Calculated properties

At the r²SCAN level, Cd5SSeTe3 (space group R3m) (uniaxial strain ∥ [0001]: +0.8%) shows a lowest optical phonon at the zone centre (negative if imaginary) of 21.33 cm⁻¹.